PET-OMat-S (machine-learned potential) predicts that HfNb₂O₆ (C222, #21) has a compression modulus of 65 GPa. PET-OMat-S (machine-learned potential) predicts that TiRhCoAl (Pmmm, #47) has a ΔHf of -0.72 eV/atom. PBE gives CoNiSi₂ (Pmc2₁, #26) (under biaxial strain of +3% in the (010) plane) a lattice parameter a of 3.221 Å, a b-axis length of 5.681 Å, a cell length c of 5.404 Å, a ρ of 5.837 g/cm3, a mean nearest-neighbour distance of 2.299 Å and a shortest Si nearest-neighbour distance of 2.288 Å. PBE gives B-phase VO₂ (under biaxial strain of +1% in the (100) plane) a DOS near EF (about ±0.4 eV) of 0.417 states/eV per atom, an electron spin polarization in an energy window around EF of 92.52 %, a maximum local spin moment of 0.919 Bohr magnetons, a strain energy of 1.805 meV/atom and a ⟨σ∥⟩ (tension positive) of 2.320 GPa.